Simulation summary

| crystal | system | functional | remark | net growth per cycle (GPC) of Pt at 200 °C [atoms/nm²] | net growth per cycle (GPC) of Pt at 300 °C [atoms/nm²] | net growth per cycle (GPC) of Pt at 400 °C [atoms/nm²] |
|---|---|---|---|---|---|---|
| AB-type Pt-on-Pt(111) thermal ALD (A = Pt(acac)2, B = O3) | doses: 10 Pa for 2 s then 100 Pa for 10 s, with 5 s purges, acac: acetylacetonate | a mean-field microkinetic model on r2SCAN+rVV10//rev-vdW-DF2 (worse than guessing on published processes) | this model missed its lab check; the model has no sink for the precursor's carbon, so any that stays limits growth; saturation is unsure, as dense layers rebuild the surface; self-limited growth | 1.4 | 1.8 | 1.5 |